Computed values

r2SCAN+SOC run on NbPd12Sn3 [P4/mmm], Sb substituting for Sn (site 2 of 2), 1 in 6 finished: density of states within about 0.4 eV of the Fermi level = 0.394 states/eV per atom
DFT-PBEsol run on rhombohedral Hf7C3 [R-3m], neutral missing hafnium atom (site 1 of 4), 30-atom supercell, Hf-rich conditions finished: defect formation energy = 3.05 eV
PET-OMAD-S (machine-learned potential) run on Au4Ag5InSn2 [P3m1], neutral Sn-on-In antisite, 48-atom cell, from the pure elements finished: defect formation energy = 0.17 eV
MACE-MPA-0+D3(BJ) (machine-learned potential) run on Al4Te4BrClI2 [P1] finished: bulk modulus = 13 GPa
DFT-PBEsol run on Ti8C3N2 [C2/m], neutral C vacancy (site 1 of 2), 26-atom cell finished: density of states within about 0.4 eV of the Fermi level = 0.596 states/eV per atom
DFT-HSE06 run on Ni2Cu3AlIn4 [Cm] (remark: doubtful: it includes the strain energy of another functional's geometry) finished: energy of mixing from Ni2Cu3Al5 and Ni2Cu3In5 in the Cm structure = 5.839 meV/atom
HISS run on trigonal La3RhAl3Sn2 [P31m] finished: density of states within about 0.4 eV of the Fermi level = 0.289 states/eV per atom
MACE-MPA-0+D3(BJ) (machine-learned potential) run on monoclinic In2Ga2AlAs3Sb2 [Cm] finished: shear modulus (Hill average) = 22.48 GPa, Young's modulus (Hill average) = 59.58 GPa, highest zone-centre vibration of the computed cell = 334.6 cm⁻¹, energy of mixing from Ga4AlAs3Sb2 and In4AlAs3Sb2 in the R3m structure = 4.996 meV/atom, Poisson's ratio (Hill average) = 0.325, Vickers hardness (empirical estimate) = 3.394 GPa
r2SCAN+SOC run on (110) orthorhombic YScGe2 surface [Pmc21], film thickness 9.4 Å finished: work function = 3.00 eV
HSEsol run on FeCoSi [P-62m], neutral Fe vacancy, 27-atom cell finished: density of states within about 0.4 eV of the Fermi level = 0.240 states/eV per atom, spin polarisation near the Fermi level = -8.44 %, net spin moment of the cell = 29.03 μB, largest spin moment on one atom = 3.072 μB
rev-vdW-DF2 run on NbW3S7Se [Cm], sheet, 1 layer (remark: doubtful) finished: work function = 5.95 eV
DFT-r2SCAN run on (11-20) trigonal CsTiO6I surface [P312], film thickness 7.8 Å finished: surface energy = 0.60 J/m²